We ran DFT-r2SCAN on the C_i-F_Ir defect pair (F off-center) in Ir (Fm-3m) (108-site supercell) and found that its C–F distance in the lowest-energy configuration found is 1.36 Å.